{"compound": "BaCa2Ag", "space_group": "P4/mmm", "method": "DFT (r2SCAN)", "formation energy from the elements [eV atom⁻¹]": -0.11}
{"compound": "MgTi2Au3", "space_group": "P4/mmm", "method": "DFT (PBEsol)", "bulk elastic modulus [GPa]": 115}
{"compound": "Ba3Zn2P4", "space_group": "C2/m", "method": "DFT (r2SCAN)", "remark": "without LO-TO splitting", "highest-frequency Γ mode without LO–TO splitting [1/cm]": 413}
{"compound": "Cu2GeS2Se", "space_group": "Imm2", "method": "DFT (r2SCAN)", "V/N [Å³/atom]": 19.3}
{"compound": "SiP", "space_group": "I4mm", "measured": "SiP (Cmc21): density 2.4 g/cm³ (powder)", "method": "DFT (r2SCAN)", "calculated density [g cm⁻³]": 3.063, "mean distance to the closest neighbouring atom [Å]": 2.301, "unit-cell edge length a [Å]": 3.405, "cell length c [Å]": 5.524, "average distance from the Si site to its 5 nearest neighbors [Å]": 2.421}
{"compound": "CdSnZn2Te4", "space_group": "C2/m", "method": "HISS", "V/N [Å³/atom]": 26.3}
{"compound": "LiVTe2", "space_group": "P63/mmc", "system": "+2% biaxial strain in the (0001) plane, other dimensions held", "method": "BEEF-vdW", "remark": "doubtful: the result may have an error that comes from the set-up or the analysis", "softest optical mode frequency at q = 0 (negative if unstable) [1/cm]": -124.6}
{"compound": "LuCuSe2", "space_group": "C2/m", "method": "DFT (PBEsol)", "Debye temperature (elastic) [K]": 236.0}
{"compound": "CaLiYIn", "space_group": "F-43m", "method": "BEEF-vdW", "remark": "without LO-TO splitting", "highest-frequency Γ mode without LO–TO splitting [1/cm]": 298}
{"compound": "GaAl2N3", "space_group": "Imm2", "system": "-0.75% uniaxial strain along [001]", "method": "DFT (PBEsol)", "static dielectric constant ε_0": 9.0}
{"compound": "La3Ga2", "space_group": "I4/mmm", "system": "+1.5% biaxial strain in the (001) plane", "method": "DFT (r2SCAN)", "V/N [Å³/atom]": 28.6}
{"compound": "ZrSe3", "space_group": "P21/m", "system": "-2% uniaxial strain parallel to [010]", "method": "HSE06+D3(BJ)", "softest optical mode frequency at q = 0 (negative if unstable) [1/cm]": 51.79}
{"compound": "Ni4Ga3Ge", "space_group": "P4/mmm", "method": "DFT (PBEsol)", "softest optical mode frequency at q = 0 (negative if unstable) [1/cm]": 66.59}
{"compound": "Sn2Pt2S6TeSe", "space_group": "Cm", "method": "DFT-LDA", "remark": "doubtful: it includes the strain energy of another functional's geometry", "formation energy from the elements [eV atom⁻¹]": -0.48}
{"compound": "Mo3S2Se3Te", "space_group": "Cm", "method": "GW (G0W0 from r2SCAN)", "calculated band gap E_g [eV]": 1.18}
{"compound": "LiYPdPb", "space_group": "F-43m", "method": "hybrid DFT (HSE06)", "calculated minimum direct energy gap [eV]": 0.938}